Computed values

When an O atom (bonded to 1 In, 1 Ga and 2 Zn; 2.60 Å from the defect) at an O vacancy holding two H (charge +2; as one H on metal and a hydroxyl; the missing O was bonded to 2 In, 1 Ga and 1 Zn; nearest metals Ga at 1.9 Å, In at 2.2 Å, In at 2.6 Å, Zn at 2.6 Å and Zn at 3.5 Å) in amorphous InGaZnO4 of low density (4.75 g/cm³) is calculated with r2SCAN meta-GGA (remark: such values missed their lab check; a learned potential made the glass; the sign means little, as η is near 1), the nuclear quadrupole coupling constant C_Q of ¹⁷O is -2.45 MHz and the EFG asymmetry parameter η is 0.96.